Task: estimate the HSE12s result for a substitutional Ge impurity at the Si site (GeSi) (site 7 of 8) in RuCoNi<sub>6</sub>Si<sub>8</sub> [Pm, monoclinic] (1/16 substitution).
Answer: near-Fermi-level density of states (DOS, window half-width ≈ 0.4 eV) 0.170 states/eV per atom

Q: What does r2SCAN meta-GGA give for As substituting for P in LaIrCoP2 [I-4m2] (10% As)?
A: The near-Fermi-level density of states (DOS, window half-width ≈ 0.4 eV) is 0.598 states/eV per atom.

Task: estimate the DFT (PBEsol) result for a substitutional Pb impurity at the Ge site (Pb<sub>Ge</sub>) in V<sub>6</sub>AlGe [Pm-3, cubic] (1/4 substitution).
Answer: near-Fermi-level density of states (DOS, window half-width ≈ 0.4 eV) 1.325 states/eV per atom, net μ<sub>spin</sub> per cell 0.000 Bohr magnetons and maximum local spin moment 0.000 Bohr magnetons

Q: What does HSE03 give for a neutral Rh-on-Zn antisite defect (RhZn) in RhZn<sub>2</sub>Ga [P4/mmm, tetragonal] (32-atom supercell)?
A: The near-Fermi-level density of states (DOS, window half-width ≈ 0.4 eV) is 0.295 states/eV per atom.

Q: What does DFT (PBEsol) give for a neutral vacant Ti site (VTi) in TiTaGe [I4/mmm, tetragonal] (30-atom supercell)?
A: The near-Fermi-level density of states (DOS, window half-width ≈ 0.4 eV) is 0.693 states/eV per atom.

Task: estimate the BEEF-vdW result for V substituting for W in WP2 [C2/m] (1 in 12).
Answer: near-Fermi-level density of states (DOS, window half-width ≈ 0.4 eV) 0.351 states/eV per atom

Task: estimate the DFT (PBEsol) result for a substitutional Mo impurity at the vanadium site (Mo<sub>V</sub>) in VPd<sub>6</sub>In [P4/mmm, tetragonal] (1/4 substitution).
Answer: near-Fermi-level density of states (DOS, window half-width ≈ 0.4 eV) 0.664 states/eV per atom, DOS spin polarization near E<sub>F</sub> 29.20 %, net μ<sub>spin</sub> per cell 1.915 Bohr magnetons and maximum local spin moment 0.713 Bohr magnetons

Task: estimate the HSE06 hybrid DFT result for a neutral In-on-Nb antisite defect (InNb) (site 5 of 5) in Nb<sub>12</sub>InSb<sub>3</sub> [Pmmm, orthorhombic] (32-atom supercell) (remark: doubtful: the average over energy may be far from the value at the Fermi level itself, and can even change the other way).
Answer: near-Fermi-level density of states (DOS, window half-width ≈ 0.4 eV) 0.533 states/eV per atom

Q: What does mBEEF give for a substitutional Zr impurity at the Sc site (ZrSc) (8-fold site) in Sc<sub>3</sub>PtNi<sub>2</sub> [P4/mmm, tetragonal] (1/12 substitution)?
A: The near-Fermi-level density of states (DOS, window half-width ≈ 0.4 eV) is 0.645 states/eV per atom.

Q: What does DFT-LDA give for NbNi [Pmma, orthorhombic]?
A: The near-Fermi-level density of states (DOS, window half-width ≈ 0.4 eV) is 1.000 states/eV per atom.

Q: What does SCAN give for Sr substituting for Y in cubic Laves phase YCo2 [Fd-3m] (25% Sr) (remark: doubtful: the cells may differ in a second way, such as a distortion that only some of them made, so their differences needn't come from the stated change)?
A: The near-Fermi-level density of states (DOS, window half-width ≈ 0.4 eV) is 0.759 states/eV per atom, the DOS spin polarization near E<sub>F</sub> is -56.04 %, the net μ<sub>spin</sub> per cell is 8.99 Bohr magnetons and the maximum local spin moment is 1.471 Bohr magnetons.

Q: What does BEEF-vdW give for Cl<sub>O</sub> (site 1 of 2) in MoFeMn<sub>2</sub>O<sub>6</sub> [#146] (1/24 substitution) (remark: doubtful)?
A: The near-Fermi-level density of states (DOS, window half-width ≈ 0.4 eV) is 0.529 states/eV per atom, the DOS spin polarization near E<sub>F</sub> is -38.57 %, the net μ<sub>spin</sub> per cell is 40.67 Bohr magnetons and the maximum local spin moment is 4.051 Bohr magnetons.

Q: What does HSE06 hybrid DFT give for Ce<sub>3</sub>AlC [Pm-3m, cubic]?
A: The near-Fermi-level density of states (DOS, window half-width ≈ 0.4 eV) is 0.591 states/eV per atom, the DOS spin polarization near E<sub>F</sub> is 13.13 % and the maximum local spin moment is 0.889 Bohr magnetons.

Q: What does r2SCAN meta-GGA give for Cu<sub>8</sub>SnGe [P422, tetragonal]?
A: The near-Fermi-level density of states (DOS, window half-width ≈ 0.4 eV) is 0.282 states/eV per atom and the Hill-averaged Young's modulus is 74.31 GPa.

Q: What does DFT-LDA give for a substitutional Na impurity at the Cu site (NaCu) in güggenite (MgCu<sub>2</sub>O<sub>3</sub>) (x_Na = 12.5%)?
A: The near-Fermi-level density of states (DOS, window half-width ≈ 0.4 eV) is 0.359 states/eV per atom.

Task: estimate the DFT-LDA result for Re<sub>3</sub>As<sub>7</sub> [Im-3m, cubic].
Answer: near-Fermi-level density of states (DOS, window half-width ≈ 0.4 eV) 0.470 states/eV per atom

Q: What does r2SCAN meta-GGA give for a substitutional Ni impurity at the Ir site (NiIr) (site 5 of 5) in Ir<sub>5</sub>Co<sub>9</sub> [P3m1, trigonal] (x_Ni = 6.67%)?
A: The near-Fermi-level density of states (DOS, window half-width ≈ 0.4 eV) is 0.866 states/eV per atom, the DOS spin polarization near E<sub>F</sub> is -34.34 %, the net μ<sub>spin</sub> per cell is 58.13 Bohr magnetons and the maximum local spin moment is 2.025 Bohr magnetons.

Task: estimate the DFT (PBEsol) result for a neutral Sc vacancy (next to 4 Cu and 4 Zn) in Sc3Cu2Zn [P-3m1] (36-atom cell).
Answer: near-Fermi-level density of states (DOS, window half-width ≈ 0.4 eV) 0.932 states/eV per atom

Task: estimate the DFT (PBEsol) result for a neutral Ni vacancy (site 1 of 2) in PtNi2Ga [I-4m2] (32-atom cell).
Answer: near-Fermi-level density of states (DOS, window half-width ≈ 0.4 eV) 1.162 states/eV per atom

Q: What does r2SCAN+rVV10 give for Ag2SbTe2Se [Cmc21]?
A: The near-Fermi-level density of states (DOS, window half-width ≈ 0.4 eV) is 0.642 states/eV per atom.

Task: estimate the DFT (PBEsol) result for Cu2ZrTe3 [C2/m].
Answer: near-Fermi-level density of states (DOS, window half-width ≈ 0.4 eV) 0.156 states/eV per atom

Q: What does r2SCAN meta-GGA give for Ti<sub>4</sub>Ru<sub>3</sub> [R-3, rhombohedral] (remark: doubtful: the average over energy may be far from the value at the Fermi level itself, and can even change the other way)?
A: The near-Fermi-level density of states (DOS, window half-width ≈ 0.4 eV) is 0.654 states/eV per atom.

Task: estimate the r2SCAN meta-GGA result for Ni<sub>7</sub>Si [Fm-3m, cubic].
Answer: near-Fermi-level density of states (DOS, window half-width ≈ 0.4 eV) 0.910 states/eV per atom and maximum local spin moment 0.830 Bohr magnetons

Q: What does r2SCAN meta-GGA give for a substitutional W impurity at the Nb site (WNb) in ZrTaNb<sub>2</sub> [P4/mmm, tetragonal] (x_W = 12.5%)?
A: The near-Fermi-level density of states (DOS, window half-width ≈ 0.4 eV) is 1.392 states/eV per atom.